Simulation summary

## C14H18Br2N2O2 (No. 14)
r²SCAN+rVV10 results
E_hull: 199 meV/atom
cohesive energy: 4.64 eV atom⁻¹
theoretical density: 1.76 g/cc